Simulation summary

Task: estimate the r2SCAN+rVV10//rev-vdW-DF2 result for *CHCHCCHCCH → *CHCCHCCHC + *H over Rh(100) (remark: the same calculation in rev-vdW-DF2 missed its lab check).
Answer: activation barrier from the adsorbed reactant 0.64 eV

Q: What does rev-vdW-DF2 give for RuOF4* dissociation to RuOF3* + F* on F/Ru(0001) with an initial coverage of 11.8 F atoms/nm² (periodic surface cell of 1.02 square nanometres) (remark: this method missed its lab check on clean surfaces' barriers)?
A: The activation barrier from the adsorbed reactant is 1.01 eV and the energy of the transition state relative to the gas-phase reactant is 0.77 eV.